{"formula": "ScMg2Ag", "sg": "F-43m", "xc": "r2SCAN meta-GGA", "Bader partial charge averaged over Sc sites [e]": 1.28, "Bader partial charge averaged over Mg sites [e]": 0.94, "Bader partial charge averaged over Ag sites [e]": -3.15}
{"formula": "IrS4", "sg": "P2_1/c", "xc": "r2SCAN+rVV10", "Bader partial charge averaged over Ir sites [e]": 0.60, "Bader partial charge averaged over S sites [e]": -0.15}
{"formula": "C11H15BO3", "sg": "P-1", "xc": "r2SCAN+rVV10", "Bader partial charge averaged over C sites [e]": 0.01, "Bader partial charge averaged over H sites [e]": 0.11, "Bader partial charge averaged over B sites [e]": 2.30, "Bader partial charge averaged over O sites [e]": -1.35}
{"formula": "HfTi3N2", "sg": "C2/m", "xc": "r2SCAN meta-GGA", "Bader partial charge averaged over Hf sites [e]": 1.72, "Bader partial charge averaged over Ti sites [e]": 0.75, "Bader partial charge averaged over N sites [e]": -1.99}
{"formula": "In2UCl6", "sg": "P2_1/c", "xc": "r2SCAN+U", "Bader partial charge averaged over In sites [e]": 0.83, "Bader partial charge averaged over U sites [e]": 2.42, "Bader partial charge averaged over Cl sites [e]": -0.68}
{"formula": "InGaWO6", "sg": "P-31c", "xc": "r2SCAN meta-GGA", "Bader partial charge averaged over In sites [e]": 2.08, "Bader partial charge averaged over Ga sites [e]": 2.04, "Bader partial charge averaged over W sites [e]": 3.17, "Bader partial charge averaged over O sites [e]": -1.21}
{"formula": "K3Ce2NpSe6", "sg": "C2/m", "xc": "r2SCAN+rVV10", "Bader partial charge averaged over K sites [e]": 0.80, "Bader partial charge averaged over Ce sites [e]": 1.81, "Bader partial charge averaged over Np sites [e]": 1.82, "Bader partial charge averaged over Se sites [e]": -1.30}
{"formula": "SrAu4Ge2", "sg": "C2/m", "xc": "r2SCAN meta-GGA", "Bader partial charge averaged over Sr sites [e]": 1.48, "Bader partial charge averaged over Au sites [e]": -0.48, "Bader partial charge averaged over Ge sites [e]": 0.21}
{"formula": "Lu3Y13O24", "sg": "P1", "xc": "r2SCAN meta-GGA", "Bader partial charge averaged over Lu sites [e]": 2.19, "Bader partial charge averaged over Y sites [e]": 2.21, "Bader partial charge averaged over O sites [e]": -1.47}
{"formula": "SrFe(SeO4)2", "sg": "P-1", "xc": "r2SCAN+U", "Bader partial charge averaged over Sr sites [e]": 1.72, "Bader partial charge averaged over Fe sites [e]": 1.58, "Bader partial charge averaged over Se sites [e]": 2.93, "Bader partial charge averaged over O sites [e]": -1.14}
{"formula": "LaPd2Ga2", "sg": "P4/nmm", "xc": "r2SCAN meta-GGA", "Bader partial charge averaged over La sites [e]": 1.61, "Bader partial charge averaged over Pd sites [e]": -0.95, "Bader partial charge averaged over Ga sites [e]": 0.15}
{"formula": "Ba2YIn2Bi4", "sg": "C2/m", "xc": "r2SCAN+rVV10", "Bader partial charge averaged over Ba sites [e]": 1.27, "Bader partial charge averaged over Y sites [e]": 1.66, "Bader partial charge averaged over In sites [e]": 0.07, "Bader partial charge averaged over Bi sites [e]": -1.09}